Computed values

We ran GGA-PBEsol on tetragonal CsKHCl in No. 99 (+2.4% [001] uniaxial strain) and found that its conduction-band effective mass is 0.88 m₀.
When monoclinic SnSi2O6 in No. 5 (at the lattice parameters of GeSi2O6) is calculated with rev-vdW-DF2, the conduction-band effective mass is 0.51 m₀.
We ran rSCAN on rhombohedral Cu2Cd3P10 in No. 160 (+1% [1-100] uniaxial strain) (remark: doubtful) and found that its conduction-band effective mass is 0.24 m₀.
We ran GGA-PBEsol on Ge2Sc2SeTe4 in Cm (remark: doubtful) and found that its conduction-band effective mass is 0.50 m₀.
When orthorhombic ordered Zr0.25Ti0.75O2 in No. 21 (+3% strain along the [001] axis, no transverse cell relaxation) is calculated with DFT-LDA, the conduction-band effective mass is 0.62 m₀.
When monoclinic Si2GeO6 in No. 5 (ε_biax = +2.4% in the (001) plane, all other strains zero) is calculated with vdW-DF-C09, the conduction-band effective mass is 0.63 m₀.
When MgCdZn2O4 in Amm2 (+2.4% biaxial strain in the (001) plane, other dimensions held) is calculated with PBEsol+D3, the conduction-band effective mass is 0.17 m₀.
We ran GLLB-SC on orthorhombic ordered Mg0.25Cd0.5Hg0.25Se in No. 25 (+1.5% [010] uniaxial strain) and found that its conduction-band effective mass is 0.11 m₀.
We ran DFT-LDA on monoclinic CuAsCl4 in No. 12 (remark: doubtful: the gap is so narrow that the bands may be inverted) and found that its conduction-band effective mass is 0.64 m₀.
When SnSiO4 in Pc (-1% biaxial strain in the (001) plane) is calculated with TPSS, the conduction-band effective mass is 0.64 m₀.
When tetragonal RbH8InN4 in No. 85 ((001) biaxial strain, ε = -1.5%) is calculated with GGA-PBEsol, the conduction-band effective mass is 0.40 m₀.
When tetragonal Li4NH in No. 88 ((100) biaxial strain, ε = +1%) is calculated with revPBE+D3(BJ), the conduction-band effective mass is 0.61 m₀.